Computed values

We ran hybrid DFT (HSE06) on Ba2RhF8 [No. 12] and found that its theoretical band-gap energy is 2.4 eV.

We ran r2SCAN+U on CsGdNiO3 [No. 63] and found that its Weiss temperature is -54 K.